Q: What does Hartree-Fock give for rhombohedral K$_{2}$SnGeBr$_{6}$ in R3, No. 146 (at the lattice parameters of Ag$_{2}$SnGeBr$_{6}$)?
A: The theoretical band gap is 5.4 eV.

Q: What does MACE-MPA-0 (machine-learned potential) give for tetragonal BaCuSnGe$_{2}$ in I4mm, No. 107?
A: The volume is 24 Å³ per atom.

Q: What does AM05 give for tetragonal Cd$_{3}$Ir$_{2}$Ag in P4/mmm, No. 123?
A: The theoretical band gap is 0.0 eV.

Task: estimate the vdW-DF3-opt1 result for 15R-ZnS.
Answer: theoretical smallest direct gap 1.993 eV
As measured, ZnS (β, F-43m) has a band gap of 3.6 eV (0 K).

Q: What does r²SCAN give for H-phase Ti$_{2}$AlN (-1% strain applied along the [1$\bar{1}$00] axis)?
A: The volume is 13 Å³ per atom.

Task: estimate the DSH result for CaZnBr2 in R-3m.
Answer: theoretical smallest direct gap 4.274 eV

Q: What does GGA-PBEsol give for rhombohedral Mg$_{3}$Zn$_{4}$S$_{5}$Se$_{2}$ in R3m, No. 160?
A: The formation energy is -1.0 eV per atom.

Q: What does rSCAN give for orthorhombic Cd$_{3}$ZnTeS$_{3}$ in Pmm2, No. 25 (remark: doubtful: it includes the strain energy of another functional's geometry)?
A: The energy of mixing from Cd3ZnS4 and Cd3ZnTe4 in the Pmm2 structure is 23.27 meV/atom.